First-principles data

## TeF6 (R-3, #148), (10-10) surface
r2SCAN+rVV10 results
surface energy σ: 0.13 J m-2

## ZrMnZn4 intermetallic (F-43m, #216), (110) surface
DFT (r2SCAN) results
surface energy σ: 1.36 J m-2

## yttrium hafnium gallium nitride (Y6Hf12Ga4N9) (C2/m, #12), (001) surface
DFT (PBEsol) results
surface energy σ: 1.27 J m-2

## VO[BO2F(OH)] (P-1, #2), (001) surface
r2SCAN+U+rVV10 results
surface energy σ: 0.17 J m-2

## FePd2 intermetallic (P-3m1, #164), (01-11) surface
DFT (r2SCAN) results
surface energy σ: 1.53 J m-2

## Mn3Fe3SiBP (P-6, #174), (10-10) surface
DFT (r2SCAN) results
surface energy σ: 2.06 J m-2

## Ba2Pd3PtTl2In2 (Pm, #6), (103) surface
DFT (r2SCAN) results
surface energy σ: 0.73 J m-2

## potassium hafnium tantalum nitride (K3Hf4Ta2N9) (C2/m, #12), (001) surface
DFT (r2SCAN) results
surface energy σ: 0.37 J m-2

## HP3-SiS2, (112) surface
r2SCAN+rVV10 results
surface energy σ: 0.80 J m-2

## ScMg3 intermetallic (I-43m, #217), (331) surface
DFT (r2SCAN) results
surface energy σ: 0.93 J m-2

## scandium indium sulfide (Sc8InS4) (I4/m, #87), (100) surface
DFT (r2SCAN) results
surface energy σ: 0.94 J m-2

## CaY7Ag2GeSi6As3 (Cm, #8), (20-3) surface
DFT (r2SCAN) results
surface energy σ: 0.92 J m-2

## Ta2NiRhBe2 intermetallic (Cmcm, #63), (021) surface, no spin
DFT (r2SCAN) results
surface energy σ: 2.47 J m-2

## cesium bismuth oxide (Cs3BiO) (P31, #144), (2-1-11) surface
r2SCAN+rVV10 results
remark: may be polar
surface energy σ: 0.27 J m-2

## Be4AlSi2C4N (P3m1, #156), (01-11) surface
DFT (r2SCAN) results
remark: may be polar
surface energy σ: 2.21 J m-2

## cesium rubidium platinum telluride (Cs5RbPtTe2) (Pnma, #62), (100) surface
r2SCAN+rVV10 results
surface energy σ: 0.28 J m-2

## CaEu2Zn intermetallic (P4/mmm, #123), (102) surface
DFT (r2SCAN) results
surface energy σ: 0.65 J m-2

## ordered Cs0.5Na0.5Tl3Sr6O8 (P3m1, #156), (0001) surface
r2SCAN+rVV10 results
surface energy σ: 0.14 J m-2

## Sc2Co3Ga intermetallic (P63/mmc, #194), (10-12) surface
DFT (r2SCAN) results
surface energy σ: 1.84 J m-2

## alpha-Ga2O3, (01-12) surface
DFT (r2SCAN) results
surface energy σ: 1.54 J m-2

## sodium protactinium oxide (NaPaO3) (R3c, #161), (11-20) surface
r2SCAN+rVV10 results
surface energy σ: 1.21 J m-2

## K2PbSnBr2Cl4 (P1), (11-2) surface
r2SCAN+rVV10 results
surface energy σ: 0.24 J m-2

## OsIr2 intermetallic (P3112, #151), (11-22) surface
r2SCAN+rVV10 results
surface energy σ: 3.60 J m-2

## lanthanum platinum oxide (La4Pt6O19) (P-3m1, #164), (0001) surface
DFT (r2SCAN) results
surface energy σ: 0.65 J m-2

## ordered Ga0.5Al0.5Sb (I-42d, #122), (110) surface
r2SCAN+rVV10 results
surface energy σ: 0.72 J m-2

## thallium copper vanadium telluride (Tl2CuVTe4) (Fddd, #70), (013) surface
r2SCAN+rVV10 results
surface energy σ: 0.23 J m-2

## zirconium nickel arsenide (Zr7Ni4As8) (Pm, #6), (001) surface, no spin
DFT (r2SCAN) results
surface energy σ: 1.03 J m-2

## lutetium bismuth hafnium oxide (Lu2Bi2Hf3O12) (P-1, #2), (10-2) surface
DFT (r2SCAN) results
surface energy σ: 0.66 J m-2

## Sr2AgAsTe (P63/mmc, #194), (10-13) surface
r2SCAN+rVV10 results
surface energy σ: 0.86 J m-2

## LiMg2CdAlS5 (C2, #5), (10-1) surface
r2SCAN+rVV10 results
surface energy σ: 0.74 J m-2

## La6IrGa2 intermetallic (P-62m, #189), (21-30) surface
DFT (r2SCAN) results
surface energy σ: 0.85 J m-2

## VO(NO3)3 (P21/c, #14), (101) surface
r2SCAN+rVV10 results
surface energy σ: 0.15 J m-2